HSE06 on r2SCAN geometries run on an extra Ni atom in amorphous Al2SiO5, charge +1, mean over cells (remark: not checked against measurements; a learned potential made the glass) finished: E_m for migration 10 Å away from the lowest-energy site = 1.43 eV
rev-vdW-DF2//r2SCAN+rVV10 run on ZrO2(-111) (monoclinic, fluorinated surface, 18.0 F/nm²), reaction Zr(NMe2)4* → Zr vacancy + Zr(NMe2)4(g) at a top Zr atom (originally bonded to 6 F; already out on the surface, 6.4 Å from its lattice site), 1.33 nm² supercell with the surface rebuilt (remark: not checked against measurements; includes a rearrangement of the surface; the surface has many rebuilt forms, and lower ones may exist; the surface is metastable, as it has a lower form) finished: E_des of the etch product = 2.74 eV
RPBE//r2SCAN+rVV10 run on α-cristobalite SiO2(101) with single silanols (one OH per surface Si) at 4.9 per nm², reaction O-Mg(EtCp)* + O3 → O-Mg(EtCpO3)* (oxidant's insertion; following O-H* + Mg(EtCp)2 → O-Mg(EtCp)* + EtCpH; the grafted Mg is bonded to one O and one OH of the surface), slab model with a 1.63 nm² lateral cell (remark: not checked against measurements) finished: reactant adsorption energy (negative if bound) = -0.06 eV, reaction energy ΔE, separated reactants → product = -0.34 eV, reaction energy at the most stable site found, from separated reactants to product = -0.38 eV
DFT-HSE06 run on beta-trisilicon tetranitride, Fe substitutional on Si, minimum-energy configuration at every charge state (remark: the supercell may bias an open shell's anisotropy; not checked against measurements) finished: formation enthalpy change ΔH_f of the defect (q = -2, E_F = E_VBM) at -1.5% hydrostatic volumetric strain = 252 meV, formation enthalpy change ΔH_f of the defect (q = -2, E_F = E_VBM) at +1.5% hydrostatic volumetric strain = -253 meV, strain-induced shift in formation energy under -2% in-plane biaxial strain on (001), q = -2, E_F = E_VBM = 390 meV, strain-induced shift in formation energy under +2% in-plane biaxial strain on (001), q = -2, E_F = E_VBM = -479 meV, strain-induced shift in formation energy for the lowest-energy defect orientation, uniaxial stress along [100], -1% strain, q = -2, E_F = E_VBM = 18 meV, strain-induced shift in formation energy for the lowest-energy defect orientation, uniaxial stress along [100], +1% strain, q = -2, E_F = E_VBM = -102 meV
RPBE run on Li segregated at the Σ5 (310)[001] symmetric tilt grain boundary in fcc Cu, 0.81 nm² per solute atom (remark: the same calculation in r2SCAN missed its lab check) finished: segregation energy at the preferred site with respect to the substitutional position in bulk Cu (negative = exothermic) = -0.40 eV
DFT-HSE06 run on cubic Y2O3 in Ia-3, Ti on Y's site, charge +2, spin 1/2, on the Y site with 6 O at a mean 2.28 Å, about C1 symmetry, nucleus: O with 1 Ti at 1.96 Å and 3 Y at 2.39 to 2.53 Å, 2.94 Å from the atom with the most spin finished: ¹⁷O isotropic hyperfine coupling constant = -4.66 MHz, ¹⁷O dipolar hyperfine coupling T (A∥ = a_iso + 2T) = -6.45 MHz, ¹⁷O nuclear quadrupole coupling e²Qq/h = -0.94 MHz, asymmetry parameter η = 0.48, spin density integrated over the atom's Voronoi cell = 0.036 electrons, local s-channel spin population (PAW-sphere projection) = 0.001 electrons
r2SCAN+rVV10 run on H–Si(100)(2×1) with one Si–H bond per dimer atom, band of the rock of CH3 bonded to C (mixed with the Hf-N stretch of N bonded to two C and Hf; rock of CH2 bonded to C and N; the lower in wavenumber of 2 such; one mode per cell) at the reacting site after the step Si-H* + Hf(NEt2)4 → Si-Hf(NEt2)3* + HNEt2, computational cell 1.2 nm² in area (remark: the product may have lower forms) finished: harmonic frequency = 596 1/cm, ω_harm (D in place of H) = 508 1/cm
harmonic transition-state theory on r2SCAN+rVV10//rev-vdW-DF2 run on the reaction N2H4* + I* → NH2NH* + HI* on N-terminated ε-TaN(10-11) (remark: the same calculation in rev-vdW-DF2 missed its lab check on barriers) finished: log10 k_fwd (s⁻¹ per site, unit coverages) at 200 °C = -3.5, log10 k_fwd (s⁻¹ per site, unit coverages) at 300 °C = -0.5, log10 k_fwd (s⁻¹ per site, unit coverages) at 400 °C = 1.5, log10 of the reverse rate constant in s⁻¹ at 300 °C, per site at unit coverages = 8.1
r2SCAN ΔSCF on r2SCAN+rVV10 geometries run on clean TiN(100) surface, Cl atom (bonded to In, and to Ti of the surface; one of 3 alike) of intact adsorbed InCl3, surface coverage 0.86 nm⁻² (remark: not checked against measurements; partly dissociated, with a bond stretched by over 18%) finished: Cl 2p3/2 BE shift (after adding the work function of the surface without adsorbates, reference: Cl attached to In in InCl3 vapor) = -4.72 eV, Cl 2p3/2 BE shift, initial-state part (adsorbate-free surface WF added, reference: Cl bonded to In in gas-phase InCl3) = -2.60 eV, Cl 2p3/2 BE shift due to final-state effects, referenced to Cl bound to In in InCl3 vapor (WF of the adsorbate-free surface added to the BE) = -2.12 eV
PBEsol on HSE06 geometries run on tetragonal rutile tin(IV) oxide, Sb substitutional on Sn complexed with a vacancy on the Sn sublattice, charge -2, spin 1/2, about C1 symmetry, nucleus: Sn with 6 O at 1.94 to 2.10 Å, 4.73 Å from the atom with the most spin (remark: not fully relaxed; the isotropic part lacks core polarization) finished: Fermi contact term of the ¹¹⁹Sn hyperfine interaction = 36.0 MHz, A_dip(¹¹⁹Sn) (A∥ = A_iso + 2A_dip) = -3.03 MHz
DD-PBE0 on HSE06 geometries run on rutile TiO2 in P42/mnm, Ni on Ti's site, charge -2, spin 1, about D2h symmetry, nucleus: Ni with 6 O at 2.04 to 2.05 Å, part of the defect and with the most spin finished: spin density integrated over the atom's Voronoi cell = 1.660 electrons
r2SCAN molecular dynamics run on antimony tritelluride (Sb2Te3), PKA on the Sb sublattice, tetradymite-type host, struck atom bonded to 6 Te, 140-atom supercell, 0 K, lattice from r2SCAN+rVV10, kick about 3° from [10-10], 42° from a neighbour bond, straight-line path 2.1 Å from the Te atom 2.4 Å ahead, one MD trajectory after a 9.95 eV recoil finished: distance of the primary knock-on atom (PKA) from its initial position at 77.86 fs = 2.39 Å, distance of the primary knock-on atom (PKA) from its initial position at 119.68 fs = 3.05 Å, distance of the primary knock-on atom (PKA) from its initial position at 170.38 fs = 3.15 Å, distance of the primary knock-on atom (PKA) from its initial position at 260.38 fs = 3.29 Å, distance of the primary knock-on atom (PKA) from its initial position at 387.88 fs = 3.63 Å, distance of the primary knock-on atom (PKA) from its initial position at 575.38 fs = 2.98 Å